First-principles data

Crystal & Symmetry & Functional & Largest Stoner factor \\
\hline
TiN & - & linear response in LDA & 0.40 \\
V2Cr2SiB6 & Cmmm, No. 65 & linear response in LDA & 0.67 \\